Computed values

According to HSE06 ΔSCF on r²SCAN geometries, an O atom (neighbours Ga at 1.84 Å (which has 4 O), Zn at 1.93 Å (4 O), In at 2.15 Å (5 O)) in amorphous indium gallium zinc oxide with an atomic ratio of In:Ga:Zn = 1:3:2 (defect-free quenched configuration #6) (remark: not checked against measurements; a learned potential made the glass) has a core-level O 1s binding-energy shift (relative to its element's mean in the defect-free film) of -0.46 eV.
According to HISS, B on Si's site with added H near the interface of SiO2 on Si(001) (0.6 Å into the Si from interface 1) (remark: one site in one model; one charge is only metastable; the same calculation in HSE06 missed its lab check) has a transition level above valence band of Si (+1/0) of -1.54 eV, a transition level above valence band of Si (0/-1) of 3.77 eV and a transition level above valence band of Si (0/-2) of 2.54 eV.
At the HSE06 (relaxed in HSE06) level, a-InGaZnO4:O_i (at a site where it rests at charge 0 as a peroxide ion, with O bonded to Ga at 2.05 Å, and O bonded to In at 2.15 Å, In at 2.21 Å, In at 2.65 Å, Fermi level at the conduction band minimum, against ½O2) (remark: a learned potential made the glass; not checked against measurements, and a related check on crystals missed; one site in one model; includes a lasting rearrangement of the glass) shows a formation energy (charge -2) of -0.57 eV.
According to r2SCAN, a free-standing 0.45 nm thick (101) film of Al3Hf (I4/mmm) (D022 structure, 5 atomic layers, both faces Al-terminated and cut 0.90 Å above the next Al layer) has a density of states at the Fermi level of 0.497 states/(eV atom).
According to HSE06 on r²SCAN geometries, brittle cleavage parallel to the (111) crystallographic plane of cubic boron arsenide (No. 216) (cut between planes 2.07 Å apart, B-terminated on one side and As-terminated on the other, reconstructed in a 3.38 × 5.86 Å cell) (remark: not checked against measurements; may depend on the slab's thickness) has a relaxed work of separation (both faces together, for the lowest structure found in r2SCAN) of 3.82 J/m².
According to harmonic transition-state theory on rev-vdW-DF2, the reaction Ti(CH3CH(CH3)O)(NH3)* → Ti(CH3CH(CH3)OH)(NH2)* on N/Ti-terminated TiN(100) (remark: this method missed its lab check on barriers) has a log10 of the backward rate constant in s⁻¹ (300 °C) of 10.3.
According to DD-PBE0 on HSE06 geometries, the yttrium-nitrogen pair (Y(Zr)–N(O)) in baddeleyite (zirconia) (charge +3, spin 1/2, on the O site with 3 Zr at a mean 2.09 Å, about C1 symmetry, nucleus: Zr with 7 O at 2.02 to 2.31 Å and 1 N at 2.62 Å, 2.62 Å from the atom with the most spin) has a quadrupole coupling eQVzz/h of ⁹¹Zr of 50.8 MHz and a net spin on the atom (in its Voronoi cell) of 0.000 electrons.
At the DD-PBE0 level, As substituting for Si at the Σ3 (112)[1-10] symmetric tilt grain boundary in diamond-cubic Si (charge 0, one solute atom per 1.45 nm²) (remark: not checked against measurements; a carrier is delocalized, so it depends on the cell's size; its electronic state is unsure) shows a segregation energy from a substitutional site in bulk Si (negative if bound) (most stable site) of -0.12 eV.
At the r2SCAN level, potassium diffusion by exchange with a vacancy in cubic OsAl (No. 221) (on the Os sublattice, in a pair with one Os vacancy) (remark: not checked against measurements; an upper bound; activation energies built on it missed their lab check) shows a migration barrier (in all three dimensions) of 3.22 eV and a top of the highest hop in which the guest moves (above the lowest guest-vacancy pair) of 0.34 eV.
At the r²SCAN+rVV10 level, one H2 molecule in amorphous SnO2 network (remark: not checked against measurements; a learned potential made the glass; for the intact gas, which may also react with the glass; in some cells a lower path may be missing) shows a barrier to permeation (highest point of the easiest path through the glass, relative to the free gas, median over 5 cells) of 1.97 eV, a barrier to permeation with zero-point energy (highest point of the easiest path through the glass, relative to the free gas, median over 5 cells) of 2.16 eV, a barrier to diffusion (highest point of the easiest path through the glass, relative to the lowest site, median over 5 cells) of 1.76 eV and a barrier to diffusion with zero-point energy (highest point of the easiest path through the glass, relative to the lowest site, median over 5 cells) of 1.79 eV.
At the HSE06 level, cobalt substituting for hafnium (Co(Hf)) in HZO (No. 7) (polar orthorhombic phase, Hf and Zr in alternate (001) planes, charge -2, spin 3/2, about C1 symmetry, nucleus: O with 2 Zr at 1.98 to 2.08 Å and 1 Co at 2.13 Å, 2.13 Å from the atom with the most spin, mean of 2 alike) shows a net p spin on the atom (in its PAW sphere) of 0.024 electrons.
At the HSE06 on r²SCAN geometries level, an H atom (neighbours Zn at 1.72 Å (which has 3 O), Zn at 1.73 Å (3 O); nearest O at 2.65 and 2.85 Å) at interstitial H (charge -1; as H on metal; nearest metals Zn at 1.7 Å, Zn at 1.7 Å, Ga at 2.5 Å, Ga at 3.1 Å and Ga at 3.3 Å) in non-crystalline Ga-Zn oxide of metal composition Ga:Zn = 2:1 (remark: such values missed their lab check, which had only other elements; a learned potential made the glass; usually not the lowest form at this charge; includes a lasting rearrangement of the glass) shows a quadrupole coupling C_Q of ²H of 0.053 MHz and a field-gradient asymmetry η of 0.57.
At the r²SCAN+rVV10 level, a surface O atom (bonded to 2 Hf, and to Zr of the adsorbate; 0.2 Å above the adsorbate-free surface's top heavy atom) beside intact adsorbed ZrCl4 on bare monoclinic HfO2(001) (coverage 0.95 per nm²) (remark: the surface is metastable, as it has a lower form; partly dissociated, with a bond stretched by over 18%; a bond of the surface opens) shows a shortest bond length O-Hf of 2.08 Å, a longest bond length O-Hf of 2.13 Å and a bond length O-Zr (to the adsorbate) of 2.00 Å.
At the HISS level, zinc substituting for yttrium (Zn(Y)) in C-type yttrium oxide (Y site in a shell of 6 O, mean radius 2.28 Å, charge states 0 and -1 with net moments of 1 μB and 0 μB respectively) (remark: the same atoms are lower as another defect; such values missed their lab check) shows a relaxation energy (charge 0, from the geometry of charge -1) of 1.28 eV, a Huang Rhys factor (charge 0, from the geometry of charge -1) of 34, an effective phonon energy (charge 0, along the 0/-1 configuration coordinate) of 33 meV, a relaxation energy (charge -1, from the geometry of charge 0) of 1.38 eV, a Huang Rhys factor (charge -1, from the geometry of charge 0) of 35 and an effective phonon energy (charge -1, along the 0/-1 configuration coordinate) of 35 meV.
At the PBEsol ΔSCF on r²SCAN+rVV10 geometries level, a C atom (in C5H5Mg; bonded to H, 2 C and Mg; one of 5 alike) of the adsorbed product of the step O-H* + MgCp2 → O-Mg(C5H5)* + CpH on hydroxylated bixbyite In2O3(111) surface with 3.4 bridging OH groups per nm² (at a coverage of 0.56/nm²) (remark: its lab check passed, but had no case like this; the product may have lower forms) shows a core-level C 1s binding energy (from the vacuum level of the adsorbate-free surface, calibrated to one measured line) of 288.61 eV.
According to HSE06 on r²SCAN geometries, an O atom (bonded to 3 In at 2.01 to 2.14 Å) (the higher in coupling of 2 such) in non-crystalline In-Ga oxide of metal composition In:Ga = 3:1 (defect-free quenched configuration #7) (remark: such values missed their lab check; a learned potential made the glass) has a quadrupole coupling C_Q of ¹⁷O of 5.53 MHz.
According to RPBE//rev-vdW-DF2, ZrSi2 deposition via ZrF4(g) + 3 SiH3CH3(g) → ZrSi2(s) + SiF4(g) + 3 H2(g) + 3 CH4(g) (remark: this method missed its lab check, putting depositions too far uphill) has an electronic reaction energy of -1.03 eV, a reaction free energy with each gas at 1 bar (200 °C) of -2.07 eV, a reaction free energy with each gas at 1 bar (300 °C) of -2.30 eV and a reaction free energy with each gas at 1 bar (400 °C) of -2.54 eV.
According to harmonic transition-state theory on optB88-vdW//rev-vdW-DF2, the reaction H2O* → OH* + H* on Ir(211) precovered with 1.6 (MeCp) per nm² (1.82 nm² cell) (remark: the same calculation in rev-vdW-DF2 missed its lab check on clean surfaces' barriers; any barrier to entering the layer is left out) has a log10 of the reaction probability per collision from the gas (300 °C, if the layer doesn't block it) of -1.4.
At the r2SCAN level, an O atom (bonded to 1 Ga and 3 Zn; 3.72 Å from the defect) at an O vacancy (charge +2; the missing O was bonded to 3 Zn; nearest metals Zn at 1.8 Å, Zn at 1.9 Å, Ga at 3.0 Å, Ga at 3.1 Å and Ga at 3.2 Å) in non-crystalline Ga-Zn oxide of metal composition Ga:Zn = 1:2 (remark: such values missed their lab check; a learned potential made the glass; includes a lasting rearrangement of the glass) shows a quadrupole coupling C_Q of ¹⁷O of -2.81 MHz and a field-gradient asymmetry η of 0.71.
According to harmonic transition-state theory on rev-vdW-DF2, the reaction H2O* + O* → 2 OH* on Al/Co-terminated CoAl(110) precovered with 6.6 AlCl per nm² (simulation cell of 0.91 nm² in the surface plane) (remark: this method missed its lab check on clean surfaces' barriers; an adsorbed state may be short-lived) has a log10 of the forward rate constant in s⁻¹ (200 °C, per site at unit coverages) of 11.3, a log10 of the forward rate constant in s⁻¹ (300 °C, per site at unit coverages) of 11.4 and a log10 of the forward rate constant in s⁻¹ (400 °C, per site at unit coverages) of 11.5.
According to r2SCAN, an O atom (bonded to 1 In, 1 Ga and 2 Zn; 3.01 Å from the defect) at interstitial H (charge -1; as a hydroxyl; nearest metals Zn at 2.4 Å, Zn at 2.5 Å, In at 2.7 Å, In at 3.0 Å and Zn at 3.1 Å) in amorphous indium gallium zinc oxide with an atomic ratio of In:Ga:Zn = 5:1:3 (remark: not checked against measurements; a learned potential made the glass; it may ionize in a larger cell; metals trap two of the electrons, and in HSE06 such forms are almost never as stable as charge +1; without the cell's charged background, about 0.2 eV higher per unit of positive charge; with the core hole its sign may differ) has an initial-state O 1s binding-energy shift (relative to its element's mean in the defect-free film) of 0.25 eV and an initial-state O 1s binding-energy shift (relative to the same atom without the defect) of 0.07 eV.
According to HSE06 on r²SCAN geometries, a Ga atom (bonded to 5 O; 3.88 Å from the defect) at an O vacancy holding two H (charge +2; as one H on metal and a hydroxyl; the missing O was bonded to 3 Ga; nearest metals Ga at 1.8 Å, Ga at 1.8 Å, Ga at 2.3 Å, Ga at 2.9 Å and Ga at 3.3 Å) in amorphous form of Ga2O3 (remark: such values missed their lab check; a learned potential made the glass) has a quadrupole coupling C_Q of ⁷¹Ga of -32.0 MHz.
According to r2SCAN, Cl at the (21-31) twin boundary in hcp Ru (1 solute atom per 0.93 nm²) (remark: not checked against measurements; the host has moments that may be an artifact) has a free-surface segregation energy from a substitutional site in bulk Ru (negative if bound) (solute at its most stable site on either fracture surface) of -6.66 eV.
At the HSE06 level, ZrO2 in the monoclinic P21/c phase, Al substituting on 6.25% of cation sites and Cl on 3.12% of anion sites (no applied stress, one SQS realization with cell contents Zr30Al2O62Cl2) (remark: not checked against measurements) shows a calculated band gap (counting any defect levels) of 5.41 eV.
At the LAK on r²SCAN geometries level, a Ga atom (bonded to 4 O; 3.84 Å from the defect) at an O vacancy (charge +2; the missing O was bonded to 1 In, 1 Ga and 2 Zn; nearest metals In at 2.2 Å, Zn at 2.3 Å, Ga at 2.5 Å, Zn at 2.6 Å and In at 3.6 Å) in amorphous indium gallium zinc oxide with an atomic ratio of In:Ga:Zn = 3:2:1 (remark: such values missed their lab check; a learned potential made the glass; includes a lasting rearrangement of the glass) shows a quadrupole coupling C_Q of ⁷¹Ga of 16.8 MHz.
At the LDA on r²SCAN+rVV10 geometries level, a polar Pca2_1 Hf0.5Zr0.5O2(001) slab between the Ta faces of two TaN(111) electrodes shorted together (single-domain ordered alloy with 8 cation layers, abrupt contacts to rock-salt TaN strained to the film's lattice, zero of polarization at cubic fluorite, polarized away from the top contact, where 1/2 F is added per outermost cation) (remark: not checked against measurements; an electrode reconstructed; an electrode reconstructed in the reference capacitor) shows a shift of the top interface's electron barrier from the stoichiometric interface's of 0.30 eV.
At the r²SCAN-D4/SMD//B3LYP-D4 level, the aqueous cleavage of the Cd-S bond of Cd(OH)(H2O)2-SH (a cluster model of CdS) by water (3 further explicit waters, in pure water, hydrolysis) (remark: this method missed its lab check; the metal has fewer neighbors than in many solids, so may react far more easily than its film; the metal may hold too few waters; ωB97M-V's barriers on metals are below measured ones) shows a Gibbs energy barrier at 25 °C (largest rise from the reactants or any minimum reached first) of 62.2 kJ/mol and a log10 of the Eyring rate per bond in s⁻¹ (25 °C, in pure water) of 1.9.
At the harmonic transition-state theory on RPBE//rev-vdW-DF2 level, the reaction Cu(dmap)2* → Cu(CH3N(CH3)CH2CH(CH2)O)(dmap)* + H* on Al-terminated θ-CuAl2(001) (dmap: 1-dimethylamino-2-propoxide) (remark: a bond is so stretched that an adsorbate may be little more than its pieces) shows a log10 of the forward rate constant in s⁻¹ (200 °C) of -3.8, a log10 of the forward rate constant in s⁻¹ (300 °C) of -0.8 and a log10 of the forward rate constant in s⁻¹ (400 °C) of 1.3.
According to HSE06, wurtzite GaN doped with 4.17% Fe on the cation sites (no applied stress, one SQS realization with cell contents Ga46Fe2N48, uniformly poled (one domain)) (remark: not checked against measurements) has a piezoelectric constant e33 of 0.76 C/m², a piezoelectric constant e31 of -0.41 C/m², a piezoelectric constant e15 of -0.28 C/m² and a piezoelectric constant e31,f of a clamped film of -0.60 C/m².
At the transition-state theory on r²SCAN+rVV10 level, one CH4 molecule in amorphous TiSi2O6 (at one cell's bottleneck, in a ring of 1 Ti, 7 Si and 8 O atoms, centred 1.74 Å from the nearest atom of the undisturbed glass, closest contact H to O 2.19 Å) (remark: not checked against measurements; a learned potential made the glass; uncertain by an order of magnitude or more; a real film may be far more permeable) shows a log10 of the permeability in mol/(m s Pa) (that cell's, dilute gas, 25 °C) of -43.1, a log10 of the permeability in mol/(m s Pa) (that cell's, dilute gas, 200 °C) of -32.9, a log10 of the permeability in mol/(m s Pa) (that cell's, dilute gas, 400 °C) of -27.7 and a log10 of the permeability in mol/(m s Pa) (that cell's, dilute gas, 900 °C) of -22.2.
According to r2SCAN, Si replacing Hf near the interface of an amorphous HfO2 layer on amorphous SiO2 (distance to interface 2 = 0.3 Å, in a-HfO2, O coordination number 7) (remark: one site in one model; a metastable level in HSE06; the glass itself may hold the carrier; not converged with the cell's size; the same calculation in HSE06 missed its lab check) has a transition level above valence band of amorphous HfO2 (-1/-2) of 3.88 eV.
At the transition-state theory on RPBE level, a single Co adatom on two layers of pseudomorphic Ni on Co(0001) (remark: not checked against measurements; the added element's arrangement is assumed) shows a rate per path of hopping in the easiest direction (25 °C) of 6.6e+10 s⁻¹.